Computed values

[GGA-PBE] Y2ScBN4 [I4/mmm] (remark: doubtful): density of states within about 0.2 eV of the Fermi level = 0.133 states/eV per atom
[GFN1-xTB (tight binding)] GeSi5N8 [I-4], -2% isotropic strain within the (110) plane: calculated smallest direct gap = 4.213 eV
[LDA] Ga2AlAs3 [I-4m2]: calculated smallest direct gap = 0.418 eV
[PBE+D3(BJ)] Bi2SbS3 [P-3m1], at 0.5 GPa (remark: doubtful): density of states at the Fermi level = 0.515 states/eV per atom
[r²SCAN] HfTi3N4 [C2/m]: shortest distance from N to its first shell of neighbours = 2.087 Å, longest distance from N to its first shell of neighbours = 2.228 Å
[LDA] MnFe2Ni [P4/mmm], +2% uniaxial strain along [001], other dimensions held (remark: doubtful): density of states within about 0.2 eV of the Fermi level = 1.304 states/eV per atom, mean Fermi velocity = 2.826 10⁵ m/s, spin polarisation near the Fermi level = -2.01 %, largest spin moment on one atom = 1.342 μB, energy relative to the unstrained cell = 4.371 meV/atom, uniaxial stress, positive in tension = 6.877 GPa
[GGA-PBEsol] MgCdSe2 [I-42d]: shear modulus (Hill average) = 14.87 GPa, Young's modulus (Hill average) = 40.55 GPa, elastic constant C11 = 60.04 GPa, elastic constant C12 = 43.73 GPa, elastic constant C13 = 43.93 GPa
[RPBE] In2GaPAs2 [P3m1]: lowest optical phonon at the zone centre (negative if imaginary) = 42.15 cm⁻¹
[GGA-PBEsol] Fe2PdMn [P3m1], +1% biaxial strain in the (0001) plane (remark: not the ground state; doubtful): volume = 11.7 Å³ per atom
[GGA-PBE] Pd2SeTe, freestanding sheet, with the lattice vectors of Mn2SeTe: density of states within about 0.2 eV of the Fermi level = 0.880 states/eV per atom
[GGA-PBE] SiGeN2O [P21], +2% biaxial strain in the (100) plane, other dimensions held: hole mass (harmonic mean over directions) = 3.890 m_e
[GGA-PBE] high quartz (SiO2), +2% isotropic strain within the (0001) plane: energy relative to the unstrained cell = 4.887 meV/atom, mean in-plane stress, positive in tension = 2.909 GPa